First-principles data

| Formula | Symmetry | Theory | Volume [Å³ per atom] |
|---|---|---|---|
| ordered CdSe0.25S0.75 | P-43m | r²SCAN | 26 |
| CaCu2In | Pmma | r²SCAN | 19 |
| Rb4ZnCdPbSn | Cm | MACE-MPA-0 (machine-learned potential) | 42 |
| NiAs-type aluminum monophosphide | - | GGA-PBEsol | 16 |
| Ca2Rh2SiGeN2 | P21/m | r²SCAN+D3(BJ) | 16 |
| Ni8BC3 | P422 | PET-OMat-S (machine-learned potential) | 9 |
| La2CoNiO6 | R-3 | MACE-MPA-0 (machine-learned potential) | 12 |
| MgPbP2 | I-42d | HSE | 26 |
| Ti2NbIn | P4/mmm | GGA-PBEsol | 18 |
| Rb2LaInO4 | P2/m | HSE | 18 |
| SiGe3C4 | Amm2 | r²SCAN | 12 |
| Ca2CuAgTe2F2 | P-4m2 | PET-MAD-S 1.6+D3(BJ) (machine-learned potential) | 20 |